## tetragonal K$_{2}$ScF$_{5}$ in P4/mmm, No. 123
r²SCANh results
mean atomic volume: 18.6 Å³/atom